Calculated properties

| Formula | Space group | System | experimental value | Theory | Remark | Result |
|---|---|---|---|---|---|---|
| In2GeSiO7 | Cm | -1% biaxial strain in the (001) plane | - | HSE06@PBE | - | theoretical smallest direct gap 4.437 eV |
| WS2 | P63/mmc | at 3 GPa | WS2 (2H, P63/mmc) at ambient pressure: band gap = 1.35 eV (bulk) | HSE | - | theoretical band gap 1.2 eV |
| Zr3N2O3 | Cmc21 | -2.25% biaxial strain in the (001) plane, other dimensions held | - | AM05 | - | hole mass (harmonic mean over directions) 1.727 m_e |
| SrAl2TiO6 | P4/mmm | - | - | MACE-MPA-0 (machine-learned potential) | - | formation energy -2.7 eV/atom |
| K2Br3 | R-3c | - | - | PBE+D4 | - | density of states within about 0.2 eV of the Fermi level 1.006 states/eV per atom |
| Ti3SiC4 | P-43m | - | - | LDA | - | volume 12 Å³/atom |
| In3GaP3Sb | Pm | - | - | PET-MAD-S 1.6 (machine-learned potential) | - | formation energy -0.3 eV/atom |
| Ge2Sb2SeTe4 | Cm | - | - | r²SCAN | doubtful: the gap is so narrow that the bands may be inverted | hole mass (harmonic mean over directions) 0.131 m_e |
| Mg4S2SeTe | Cmmm | - | - | GGA-PBEsol | - | volume 20 Å³/atom |
| ReMoO6 | P2/m | - | - | PET-OMat-S (machine-learned potential) | - | volume 15 Å³/atom |
| NiAuCo2In2 | P3m1 | - | - | GGA-PBE | - | magnetic moment 0.3 μB/atom |
| ZrGeO4 | P21/c | - | - | GGA-PBE | - | electron effective mass 0.50 m_e |
| ZnIn2S4 | - | sheet, +2.4% biaxial strain in its plane | - | GGA-PBE | - | energy relative to the unstrained cell 9.805 meV/atom; mean in-plane stress, positive in tension 3.575 N/m |
| CaCl2 | Fm-3m | - | CaCl2 (Pnnm): band gap = 10.5 eV (single crystal, XPS and quantum yield) | GW (G0W0@PBE) | - | theoretical smallest direct gap 7.924 eV |
| η2-AlCu | - | +1.2% biaxial strain in the (100) plane | - | PET-MAD-S 1.6 (machine-learned potential) | - | energy relative to the unstrained cell 2.833 meV/atom; mean in-plane stress, positive in tension 2.769 GPa |
| Ta3PbS6 | P63/mcm | - | - | MACE-MPA-0 (machine-learned potential) | - | bulk modulus 69 GPa |
| WSnS2Te2 | Imm2 | - | - | GGA-PBEsol | - | density of states within about 0.4 eV of the Fermi level 0.450 states/eV per atom |
| Sr3NiRhO6 | R-3c | - | - | PBE+U | - | volume 14 Å³/atom |
| Nd2CoO4 | I4/mmm | - | - | GGA-PBE | - | volume 13 Å³/atom |
| TaIrO4 | P21/c | - | - | GGA-PBEsol | - | density 10.71 g/cm³; mean distance to the nearest neighbour 1.984 Å; lattice constant a 5.624 Å; lattice constant b 4.840 Å; lattice constant c 5.579 Å; β of the conventional cell 116.7 ° |
| Ca2ZrTiO6 | Amm2 | - | - | WC | doubtful: it relaxed to a cell whose proportions differ from the given one's by over 8% | hole mass (harmonic mean over directions) 1.633 m_e |
| Cs2Pb2Cl3Br3 | Cm | +1.6% biaxial strain in the (100) plane | - | LDA | - | longest distance from Cl to its first shell of neighbours 2.849 Å; strain normal to the (100) plane -1.784 % |
| Ge2SSe | Pmc21 | -1.5% biaxial strain in the (001) plane | - | rev-vdW-DF2 | - | energy relative to the unstrained cell 3.521 meV/atom; mean in-plane stress, positive in tension -1.672 GPa |
| Sb4As3I3 | C2/m | +2% biaxial strain in the (001) plane, other dimensions held | - | LDA | - | density of states within about 0.2 eV of the Fermi level 0.447 states/eV per atom; energy relative to the unstrained cell 7.051 meV/atom; mean in-plane stress, positive in tension 1.824 GPa |